Calculated properties

Mg2SnSiP4 in I-4, at 600 K
functional: r²SCAN
κ_L along a in a single 100 nm grain: 4.3 W/(m·K)
intragrain lattice thermal conductivity along b for a grain size of 100 nm: 4.3 W/(m·K)
lattice thermal conductivity κ_L of an individual 100 nm crystallite along the c axis: 3.9 W/(m·K)

PbZrO3 in P21/c, at 600 K
functional: r²SCAN
κ_L along a in a single 100 nm grain: 1.4 W/(m·K)
intragrain lattice thermal conductivity along b for a grain size of 100 nm: 1.7 W/(m·K)
lattice thermal conductivity κ_L of an individual 100 nm crystallite along the c axis: 1.6 W/(m·K)